{"compound": "NaLi₃S₂O₈", "space_group": "P2₁", "method": "r2SCAN", "magnetization M [Bohr magnetons per atom]": 0.00}
{"compound": "CdAlSbTe", "space_group": "Pmm2", "method": "r2SCAN", "magnetization M [Bohr magnetons per atom]": 0.00}